Computed values

Ag2SnTe2S (Cmc21)
functional: HSE
double refraction at 248 nm calculated from HSE06 hybrid-functional bands: 0.420
index of refraction at λ = 248 nm (HSE06): 2.51

Sc$_5$MgZn$_6$ (Immm)
functional: r²SCAN
bulk modulus K: 78 GPa

B2 MgAg, (110) surface plane
functional: r²SCAN
work function Φ: 4.09 eV

LaRhAl$_6$ (P4/mmm)
functional: r²SCAN
rms Fermi velocity: 7.40 10⁵ m/s
plasma frequency along the a axis: 4.81 eV
b-axis plasma frequency: 4.81 eV
ħω_p,c: 3.85 eV

Zr$_2$SiAs$_3$ (P$\bar{4}$m2)
functional: r²SCAN
phonon-limited electrical resistivity at 300 K in the lowest-resistivity direction: 22.29 uOhm cm

NaLa2TaO6 (P21/c)
functional: r²SCAN, Reuss's bound at 300 K
bulk modulus in the Reuss approximation at T = 300 K from the r2SCAN meta-GGA: 100.3 GPa

Ca$_6$SnO$_8$ (Fm$\bar{3}$m)
functional: r²SCANh
net spin moment: 0.00 μ_B/atom

SrSn2P2 (R-3m)
functional: Boltzmann equation in r²SCAN+rVV10
relative coherence contribution to the lattice thermal conductivity at 300 K (BTE, r2SCAN): 1.41 %
⟨Γ/ω⟩ (phonon BTE, r2SCAN, 300 K): 0.87 %

NaSi2N3 (Cmc21), (110) surface
functional: r²SCAN+rVV10
valence band maximum below the vacuum level: 4.57 eV

α-molybdenum disilicide (I4/mmm)
functional: r²SCAN
ρ(300 K) for 8 nm × 8 nm wire (r2SCAN, SOC-corrected where applicable): 26.6 uOhm cm
electron Drude lifetime τ$_D$ at T = 300 K from r2SCAN, with spin–orbit correction if any: 63.0 fs
ρ$_{ph}$(77 K) from Ziman's formula (r2SCAN, with any SOC correction): 1.03 uOhm cm
r2SCAN plasma frequency: 2.31 eV
phonon-limited TCR at 300 K (r2SCAN, including any SOC correction): 0.433 % per K
r2SCAN electrical resistivity anisotropy ratio (max/min, including any SOC correction): 1.44

Ca$_2$ScO$_3$ (Immm)
functional: r²SCAN, for the best-conducting or the mean polarisation
ħω_p of the lowest plasmon (most conductive polarisation or polarisation average): 2.36 eV

ZrSn(BO$_3$)$_2$ (R$\bar{3}$)
functional: r²SCANh
E$_f$: -2.63 eV atom⁻¹

Ba$_3$Ir(CN)$_3$ (P6$_3$/m), temperature: 600, carriers: holes, doping: 19
functional: r²SCAN
AMSET hole mobility along the second-best axis at 600 K: 1 cm² V⁻¹ s⁻¹
polar optical phonon (POP) fraction of intrinsic hole scattering at 600 K: 97 %
inverse hole lifetime due to polar phonons in the impurity-free crystal at 600 K: 689.7 per ps
μ$_p$ from AMSET at 600 K and 10¹⁹ holes/cm³: 1 cm² V⁻¹ s⁻¹
AMSET electrical conductivity at 600 K for a hole concentration of 10¹⁹ cm⁻³: 2 S/cm
peak thermoelectric power factor (PF) for holes along the most favorable axis calculated with AMSET at 600 K: 10.6 μW/(cm K²)

AgZnInSe$_3$ (Cm), (51$\bar{2}$) surface plane
functional: r²SCAN+rVV10
surface energy per unit area: 0.49 J m⁻²

SrCaMgBi$_2$ (Cmc2$_1$)
functional: r²SCAN+rVV10
net spin moment: 0.00 μ_B/atom

Ba$_5$B$_4$O$_{10}$F$_2$ (C2/c)
functional: r²SCAN
E$_f$: -3.16 eV atom⁻¹

CsIn3O5 (Pnma)
functional: r²SCAN
In s-orbital character of the CBM: 39.5 %

ZnSc$_2$O$_2$ (I4/mmm)
functional: r²SCAN
net spin moment: 0.00 μ_B/atom

Hf2VIr3 (R-3m), (20-25) surface
functional: r²SCAN
work function Φ: 3.69 eV

cubic perovskite silver niobium oxide
functional: r²SCAN
remark: without LO-TO splitting
highest phonon wavenumber at q = 0 (without LO–TO splitting): 500 cm-1

Mg$_3$In$_2$Se$_6$ (R$\bar{3}$m), temperature: 900, bands: hse06, carriers: electrons, doping: 19
functional: r²SCAN's bands fitted to HSE06's (with spin-orbit coupling)
E$_{CBM}$ − E$_{VBM}$ of the bands used (HSE06+SOC): 1.44 eV

pseudobrookite Sc$_2$TiO$_5$, temperature: 300
functional: HSE
lattice thermal conductivity along the most conductive direction at 300 K from the Boltzmann transport equation with HSE06: 9.64 W/m-K
mean phonon thermal conductivity κ$_{ph}$ at 300 K for isotopically pure material (Boltzmann transport, HSE06): 9.25 W/m-K
proportion of heat-carrying phonon scattering due to 4-phonon interactions at 300 K (Peierls-Boltzmann equation, HSE06 hybrid functional): 8.0 %
thermal-conductivity-weighted median phonon mean free path at 300 K from HSE06 BTE calculations: 36.5 nm
κ$_{lat}$ (a axis, 300 K, HSE06 BTE): 9.57 W/m-K
BTE-calculated LTC along the b axis at 300 K using HSE06: 8.51 W/m-K

MgTa$_3$Fe$_8$ (P3m1)
functional: r²SCAN
E$_f$: -0.02 eV atom⁻¹

Sc7Ru2Te2 (Imm2)
functional: r²SCAN
bulk modulus K: 80 GPa